DFT results

We ran DFT (LDA) on the (0001) surface of TiZn6 (R-3m) (13.8 Å film) (remark: doubtful: it includes the strain energy of another functional's geometry) and found that its surface energy σ is 1.63 J/m^2.
We ran MS-PBEl on the GaRb4I5 (110) surface (I4) (15.9 Å thick film) (remark: doubtful: it includes the strain energy of another functional's geometry) and found that its surface energy σ is 0.10 J/m^2.
We ran DFT (LDA) on the Al5Ni2Ti (100) surface (I4/mmm) (3.9 Å thick film) (remark: doubtful: it includes the strain energy of another functional's geometry) and found that its surface energy σ is 2.09 J/m^2.
When the Ag4La5 (010) surface (C2/m) (4.0 Å thick film) is calculated with vdW-DF-cx (remark: doubtful: it includes the strain energy of another functional's geometry), the surface energy σ is 1.18 J/m^2.
We ran DFT-PBEsol on the ScY4Se4 (110) surface (I4/m) (18.5 Å thick film) and found that its surface energy σ is 0.87 J/m^2.
We ran DFT-HSE06 on the WLuBa2O6 (110) surface (Fm-3m) (8.8 Å thick film) (remark: doubtful: it includes the strain energy of another functional's geometry) and found that its surface energy σ is 1.09 J/m^2.
We ran DFT-HSE06 on the Pt5W (010) surface (Cmmm) (5.9 Å thick film) (remark: doubtful: it includes the strain energy of another functional's geometry) and found that its surface energy σ is 1.78 J/m^2.
When the (010) surface of InGaTe3 (Cc) (6.4 Å film) is calculated with HSE12s (remark: doubtful: it includes the strain energy of another functional's geometry), the surface energy σ is 0.24 J/m^2.